Calculated properties

Within r2SCAN, VMn2 in C2/m (lattice parameters set to VMo2 values) (remark: doubtful) is found to have a calculated band gap of 0.00 eV.